Q: What does rev-vdW-DF2 give for NbTa2AsP2 (space group #38)?
A: The D(E) averaged from about 0.2 eV below to about 0.2 eV above E_F is 0.177 states/eV per atom.